Simulation summary

Crystal & Symmetry & System & Functional & Remark & Result \\
\hline
VNbO4 & C2/c & - & LAK & - & net magnetic moment μ 0.33 μ_B/atom \\
Ba2IrRhNb2F2 & P-4m2 & on the lattice of Ba2IrRhSb2F2 & PBEsol & - & average DOS within approximately ±0.2 eV of the Fermi level 1.052 states/eV per atom \\
Pd2NiIn & P4/mmm & - & r2SCAN & - & enthalpy of formation -0.31 eV/atom \\
Ni4AgSe8 & F-43m & +2.4% uniaxial strain along [111], other dimensions held & r2SCAN & - & average DOS within approximately ±0.4 eV of the Fermi level 0.562 states/eV per atom; energy difference ΔE with respect to the unstrained lattice 3.452 meV atom⁻¹; uniaxial stress σ (positive in tension) 2.278 GPa \\
Sr2HfNiO6 & P4/mmm & -0.75% biaxial strain in the (110) plane & HSE06 & - & largest local magnetic moment (spin contribution) 0.995 μB \\
C22H24S2 & P-1 & at 1.5 GPa & HSE06+D3 & doubtful & hole effective mass (harmonic mean over directions) 2.416 m_0 \\
CsBiF4 & C2 & - & PET-MAD-S 1.6 (machine-learned potential) & - & enthalpy of formation -2.76 eV/atom \\
Na2FeGeS4 & C2 & spins parallel & LDA & - & largest local magnetic moment (spin contribution) 3.193 μB \\